First-principles data

Compound, Symmetry, Method, Shear modulus [GPa], Young's modulus E [GPa], Lateral contraction ratio ν, Theoretical density [g/cc], Bulk modulus [GPa], Universal anisotropy index A^U
trigonal La₃PTe₂, P-3m1, r²SCAN+rVV10, 34.6, 88.2, 0.28, 6.17, 65.5, 2.2
rhombohedral InY₃O₆, R-3, DFT (r2SCAN), 61.6, 163, 0.32, 5.48, 152, 0.25
orthorhombic Al₆ZrSc₅, Immm, DFT (r2SCAN), 39.0, 102, 0.30, 3.46, 86.0, 10
Bi2MgSe4, Fd-3m, r²SCAN+rVV10, 15.3, 41.9, 0.37, 6.14, 53.9, 0.52